Within DFT (PBE), TiVO₄ [Cmmm] (+1.5% equibiaxial strain in (100), other strain components zero) is found to have an average nearest-neighbor distance ⟨d_NN⟩ of 1.953 Å, a shortest O–neighbor distance in the first coordination shell of 1.950 Å and a longest O bond length in the first coordination shell of 2.062 Å.

Within DFT (PBE), MgZnO₂ [Cm] (+3% shear deformation between [100] and [010]) is found to have an average nearest-neighbor distance ⟨d_NN⟩ of 1.990 Å, a shortest Zn–neighbor distance in the first coordination shell of 1.994 Å and a longest Zn bond length in the first coordination shell of 2.022 Å.

Within DFT (PBEsol), a sheet of In3AlGa2Se6 (+1.2% biaxial strain in its plane) is found to have an average nearest-neighbor distance ⟨d_NN⟩ of 2.556 Å, a distance between the outermost atomic planes of 5.061 Å, a shortest Se–neighbor distance in the first coordination shell of 2.480 Å and a longest Se bond length in the first coordination shell of 2.637 Å.

Within r2SCAN meta-GGA, TaNbO₄ [P2₁/c] (+3.6% equibiaxial strain in (100), other strain components zero) is found to have an average nearest-neighbor distance ⟨d_NN⟩ of 2.076 Å, a shortest Nb–neighbor distance in the first coordination shell of 2.081 Å and a longest Nb bond length in the first coordination shell of 2.141 Å.